At the DFT-PBEsol level, K3AuSeS in R3c (remark: doubtful) shows a hole conductivity effective mass (directional harmonic mean) of 2.722 m_e.
According to DFT-PBEsol, gallium antimonate in P21/c has a hole conductivity effective mass (directional harmonic mean) of 1.432 m_e, an arithmetic mean of the Voigt and Reuss shear moduli of 96.57 GPa, a Young's modulus (Voigt–Reuss–Hill average) of 247.4 GPa, a Hill-averaged Poisson ratio of 0.281 and a longitudinal wave velocity of the polycrystalline aggregate of 6.999 km s⁻¹.
At the DFT-r2SCAN level, Sr4P2HBr in R-3m (remark: doubtful) shows a hole conductivity effective mass (directional harmonic mean) of 1.050 m_e.
At the TM level, HfFeIrAl in F-43m shows a hole conductivity effective mass (directional harmonic mean) of 0.247 m_e.
At the optB88-vdW level, AgAl2O3Cl in Cm (remark: doubtful) shows a hole conductivity effective mass (directional harmonic mean) of 1.087 m_e.
At the TASK level, Sr2CaB2O6 in C2/m (remark: doubtful) shows a hole conductivity effective mass (directional harmonic mean) of 1.797 m_e.
According to DFT-PBEsol, Al3Ga2P3Se3 in Pmm2 has a hole conductivity effective mass (directional harmonic mean) of 0.687 m_e, an arithmetic mean of the Voigt and Reuss shear moduli of 31.30 GPa, a Young's modulus (Voigt–Reuss–Hill average) of 79.26 GPa, a highest Γ-point phonon frequency of the simulation cell of 446.3 1/cm, a mixing energy relative to Ga5P3Se3 and Al5P3Se3 in the Pmm2 structure of -7.160 meV per atom and a Hill-averaged Poisson ratio of 0.266.
According to DFT-r2SCAN, MgCd2HgSSe3 in Pm has a hole conductivity effective mass (directional harmonic mean) of 0.280 m_e, a highest Γ-point phonon frequency of the simulation cell of 313.4 1/cm and a mixing energy relative to Cd3HgSSe3 and Mg3HgSSe3 in the Amm2 structure of 1.045 meV per atom.
According to TASK, RbCsMgBrCl3 in I4mm (remark: doubtful) has a hole conductivity effective mass (directional harmonic mean) of 4.013 m_e.
According to DFT-r2SCAN, Na3Ta2NbO9 in Cmmm (remark: doubtful) has a hole conductivity effective mass (directional harmonic mean) of 1.600 m_e.
At the DFT-r2SCAN level, SnHf2SiO8 in C2/m shows a hole conductivity effective mass (directional harmonic mean) of 1.877 m_e, an arithmetic mean of the Voigt and Reuss shear moduli of 122.7 GPa, a Young's modulus (Voigt–Reuss–Hill average) of 313.6 GPa, a polycrystalline shear wave velocity of 3.949 km s⁻¹ and a θD from elastic constants of 586.9 K.
At the DFT-PBEsol level, Mg2Cd4ZnS7 in R3m shows a hole conductivity effective mass (directional harmonic mean) of 0.481 m_e, an arithmetic mean of the Voigt and Reuss shear moduli of 18.88 GPa, a Young's modulus (Voigt–Reuss–Hill average) of 51.39 GPa, a single-crystal elastic constant C11 of 91.89 GPa and a single-crystal elastic constant C12 of 47.90 GPa.